{"formula": "ordered In0.5Ga0.5AlS3", "sg": "C2/c", "xc": "r2SCAN meta-GGA", "convex hull distance ΔE_hull [meV per atom]": 101, "atomization energy per atom [eV atom⁻¹]": 3.94, "mass density [g/cm³]": 3.08}